First-principles data

At the r2SCAN+D3(BJ) level, O substituting for Se (site 6 of 6) in Hf4SSe6Te (P3m1) (1 in 24) (remark: doubtful) shows a substitution energy of -2.45 eV.
At the r²SCAN level, a Sc4HfPd5(110) slab (P4/mmm, No. 123) (9.2 Å film) shows a mean distance to the nearest neighbour of 2.727 Å, a distance between the film's outermost nuclei of 7.149 Å and a shortest distance between two atoms of 2.659 Å.
According to vdW-DF2, a Rb2Te5(001) slab (C2/m, No. 12) (15.3 Å film) has an electron affinity of 3.21 eV.
According to HSE06, Ru-site Pt in Ta2Ru (P-3m1, No. 164) (1 in 12) has a substitution energy of 0.59 eV.
According to r²SCAN, a Ga5PAs2Sb2(010) slab (Cm, No. 8) (4.1 Å film) has an ionization potential of 5.36 eV.
According to HSE06, Pt14BiSi20 (P1) (far pair) has a density of states within about 0.4 eV of the Fermi level of 0.216 states/eV per atom.
According to r²SCAN, BeHg2PbS4 (P-42m, No. 111) has a volume of 24.4 Å³ per atom.
At the HSE06 level, a LaY5Bi6(010) slab (C2/m, No. 12) (13.4 Å film) (remark: doubtful: it includes the strain energy of another functional's geometry) shows a surface energy of 1.03 J/m².
At the r²SCAN level, LaInPo2 (Amm2, No. 38) shows a formation energy of -1.10 eV per atom.
At the r²SCAN level, Ti3W (Cmcm, No. 63) shows a density of states within about 0.4 eV of the Fermi level of 1.422 states/eV per atom.
At the SevenNet-l3i5 (machine-learned potential) level, the (100) surface of Hf7Zr3 (Immm) (9.6 Å film) shows a surface energy of 0.91 J/m².
At the GGA-PBEsol level, Co3Cu4 (R-3m) shows an elastic constant C13 of 104.5 GPa, an elastic constant C33 of 334.3 GPa, an elastic constant C44 of 66.81 GPa, a largest spin moment on one atom of 1.582 μB and a Poisson's ratio (Hill average) of 0.319.
At the r²SCAN level, BaCoP2O7 (P-1, No. 2) shows a largest spin moment on one atom of 2.623 μB.
According to LDA, SrAg2Te2 (P-3m1, No. 164) has a hole mass (harmonic mean over directions) of 0.172 m_e.
At the GGA-PBEsol level, Ti-site Sc (next to 4 Cu and 4 Ru) in Ti4Ru3Cu (Pmmm, No. 47) (1 in 16) shows a density of states within about 0.4 eV of the Fermi level of 0.609 states/eV per atom.
At the GGA-PBEsol level, Au3Ag9Sn4 (P3m1, No. 156) shows a formation energy of 0.07 eV per atom.
At the PET-MAD-S 1.6 (machine-learned potential) level, SrMgAl3Si (P3m1, No. 156) shows a bulk modulus of 46 GPa.
According to GGA-PBEsol, a neutral Sb-site vacancy (site 3 of 4) in Al7As3Sb4 (R3m, No. 160) (42-atom cell, from the pure elements) has a formation energy of 2.78 eV.
At the HSE06 level, W3Mo5 (P4mm) shows a density of states within about 0.4 eV of the Fermi level of 0.405 states/eV per atom.
At the GGA-PBEsol level, Cu3Si (P6_3/mmc, No. 194) shows a density of states within about 0.2 eV of the Fermi level of 0.267 states/eV per atom.
At the HSE12s level, Fe2P2O7 (C2/m, No. 12) shows a calculated band gap of 4.39 eV.
At the TM level, a neutral Si-site vacancy in V2CSi (P6_3/mmc, No. 194) (32-atom cell) shows a density of states within about 0.4 eV of the Fermi level of 0.578 states/eV per atom.
According to GGA-PBEsol, Zn substituting for In (site 1 of 2) in Ti12In3Sn (Pmmm) (1 in 6) has a density of states within about 0.4 eV of the Fermi level of 1.376 states/eV per atom.
According to optPBE-vdW, Se-site P (site 5 of 6) in ordered SnS0.5Se1.5 (P1, No. 1) (1 in 12) has a calculated widest gap near the Fermi level of 0.384 eV and a calculated gap between filled and empty levels of 0.000 eV.